DFT results

With r2SCAN, we obtain for MgPd5 in Cmmm (at 4.5 GPa) a lattice parameter a of 3.828 Å, a b of 11.76 Å, a cell length c of 3.908 Å, a ρ_calc of 10.51 g/cc, a mean nearest-neighbour (NN) spacing of 2.733 Å and a minimum distance from Pd to its nearest neighbors of 2.730 Å.
With PET-OMAD-S (machine-learned potential), we obtain for Ta4Au in I4/m, no. 87 (under biaxial strain of +2% in the (110) plane) a minimum optical phonon frequency ω_min at the Γ point (imaginary modes negative) of 89.20 cm^-1.
With HSE06, we obtain for BaMnAs in P4/nmm, no. 129 (in the BaMnP lattice) a calculated band gap of 0.0 eV.
Calculations on TiGeSi2O8 in Immm with r2SCAN+D3(BJ) yield a mh* (harmonic average over directions) of 1.466 mₑ, a highest phonon frequency at q = 0 for the cell used in the calculation of 917.5 cm^-1 and an energy relative to the composition-weighted average of GeSiO4 and TiSiO4 in their Cmmm forms of 26.58 meV atom⁻¹.
Calculations on Cu2CdGeSe3Te in Cm (+0.5% uniaxial strain along [010]) with r2SCAN yield a strain-induced change in total energy of 0.125 meV atom⁻¹ and a tension-positive uniaxial stress of 0.328 GPa.
Calculations on SrLaAgCu in F-43m, no. 216 (in the CaLaAgCu lattice) with r2SCAN yield a mean nearest-neighbour (NN) spacing of 3.182 Å and a mean Sr-site bond distance (CN = 8) of 3.182 Å.
Calculations on InAl2BN4 in P-42m (+1.2% uniaxial strain along [001]) with r2SCAN (remark: without LO-TO splitting) yield a highest Γ-point phonon frequency of 759 cm^-1.
Calculations on Co2NiGe2 in R3m, no. 160 (uniaxially strained by -0.8% along [11-20]) with PBEsol (remark: without LO-TO splitting) yield a highest Γ-point phonon frequency of 283 cm^-1.
With r2SCAN, we obtain for CaIn2TiO6 in R3 (at 3 GPa) (remark: without LO-TO splitting) a highest Γ-point phonon frequency of 658 cm^-1.
With DD-r2SCANH, we obtain for GaAlInB2N5 in Cm, no. 8 a calculated smallest valence-to-conduction band gap at the same k-point of 3.736 eV.
Calculations on MgNiP in I4/mmm with PBEsol yield an in-plane ρλ product of 15.33 10⁻¹⁶ Ω m², a ρλ figure of merit for c-axis transport of 32.18 10⁻¹⁶ Ω m², a polycrystalline Poisson's ratio ν (Hill average) of 0.283, a vL (polycrystal) of 6.494 km s⁻¹, a polycrystalline transverse sound velocity of 3.573 km s⁻¹ and a Debye temperature ΘD from the average sound velocity of 493.6 K.
Calculations on Sc2AgAl in P4/mmm, no. 123 with r2SCAN yield a density of states within about 0.2 eV of the Fermi energy of 0.599 states/eV per atom, a mean carrier speed at the Fermi energy of 3.587 10⁵ m/s, an intraband plasma frequency ωp (isotropic average) of 3.892 eV, an in-plane Drude plasma frequency of 3.799 eV, an unscreened plasma frequency along c of 4.071 eV and a bulk resistivity × MFP, directional mean of 15.46 10⁻¹⁶ Ω m².
Calculations on Mg4BiPN6 in Cm, no. 8 with PET-OMat-S+D3(BJ) (machine-learned potential) yield a minimum optical phonon frequency ω_min at the Γ point (imaginary modes negative) of 154.2 cm^-1.
With PBEsol, we obtain for Nb3Co2Cu in P-3m1 (-1% uniaxial strain along [11-20]) a density of states within about 0.2 eV of the Fermi energy of 0.826 states/eV per atom, a strain-induced change in total energy of 0.892 meV atom⁻¹ and a tension-positive uniaxial stress of -2.094 GPa.
With rVV10, we obtain for Be4Br6ICl in P1, no. 1 an enthalpy of formation of -1.2 eV atom⁻¹.
With LDA, we obtain for RhIrAl2 in Fm-3m a density of states within about 0.2 eV of the Fermi energy of 0.325 states/eV per atom, a mean carrier speed at the Fermi energy of 4.506 10⁵ m/s, a G_VRH of 101.9 GPa, a Young's modulus (Voigt–Reuss–Hill average) of 268.0 GPa, an elastic tensor component C11 of 334.7 GPa and an elastic tensor component C12 of 195.3 GPa.
With LDA, we obtain for Ti3Te in P63/mmc, no. 194 a density of states within about 0.2 eV of the Fermi energy of 1.294 states/eV per atom and an energy relative to the Pm-3n phase of 87.52 meV atom⁻¹.
Calculations on Sr2Ag2AsPO8 in Amm2, no. 38 (uniaxially strained by -1% along [010]) with r2SCAN yield a strain-induced change in total energy of 0.444 meV atom⁻¹ and a tension-positive uniaxial stress of -0.954 GPa.
With PBEsol, we obtain for Na2CdSnS4 in I-4, no. 82 a cell volume per atom of 26 Å³/atom.
With PBEsol, we obtain for ScZrGe in P4/nmm, no. 129 a calculated band gap of 0.0 eV.
With r2SCAN, we obtain for Lu2RuNi3 in R-3m, no. 166 (-3.6% (10-10) biaxial strain, out-of-plane dimension fixed) a density of states within about 0.2 eV of the Fermi energy of 0.801 states/eV per atom, a strain-induced change in total energy of 46.69 meV atom⁻¹ and a mean in-plane stress (negative in compression) of -15.35 GPa.
Calculations on BaIrRhO6 in P312, no. 149 (+1% uniaxial deformation along [0001], cell otherwise fixed) with HISS+SOC (remark: doubtful) yield a calculated band gap of 0.4 eV.
With AM05, we obtain for Ta2W3N5 in P-6m2, no. 187 a density of states within about 0.2 eV of the Fermi energy of 0.376 states/eV per atom.
Calculations on Pb4CdSTe4 in R-3m, no. 166 (under 6 GPa) with SG4 yield a cell volume per atom of 27 Å³/atom.